Computed values

compound; space group; case; theory; remark; change in the work of rigid separation from the pure host value, per cobalt atom [eV]; critical stress σ_c for rigid cleavage, estimated at the r²SCAN peak-stress opening [GPa]; peak traction change Δσ_max/σ_max,0 relative to the pure crystal (estimated at the r²SCAN peak opening) [%]
ruthenium; P63/mmc, No. 194; cleavage fracture on a (0001) plane decorated with Co_Ru substitutional defects, Co areal density 5.26 nm⁻², i.e. 1 per 3 in-plane primitive cells, uncharged cell, interlayer spacing 2.13 Å at the cut; r2SCAN+rVV10 on r2SCAN geometries; not checked against measurements; -0.51; 39.4; -6.2